Simulation summary

## (001)-oriented FeB-type HfSi surface (space group Pnma), film thickness 7.8 Å
WC results
vacuum work function: 4.2 eV